Within HSE06, Ba1 O4 Sn3 in P-62c is found to have a calculated smallest valence-to-conduction band separation at the same k-point of 2.58 eV, a calculated band gap including spin-orbit coupling of 2.57 eV, a density of 5.92 g/cm3 and an E_compound − E_competing phases of 34 meV/atom.